Calculated properties

ZrCp(NMe2)3 adsorbed on dried amorphous SiO2, with strained, exposed Si and 1.4 free OH per nm², coverage 0.69 per nm², reacted: split into ZrC9H17N2 (on O) and C2H6N (on Si), 1 Zr-N bond opened / RPBE-D3//r2SCAN+rVV10 (remark: the same calculation in r2SCAN+rVV10 missed its lab check; one small patch, and a learned potential made the glass; the surface is metastable, as it has a lower form; other products may be lower) / reactive chemisorption energy, gas-phase reference (negative = exothermic) -3.57 eV